Task: estimate the rMS-RPBEl result for trigonal MnV₂S₄Se₂ [P3m1, No. 156] (remark: doubtful: it includes the strain energy of another functional's geometry).
Answer: enthalpy of formation -0.61 eV atom⁻¹

Task: estimate the GGA-PBEsol result for tetragonal CdRb₂GeSe₄ [I-4, No. 82].
Answer: average electron effective mass 0.27 mₑ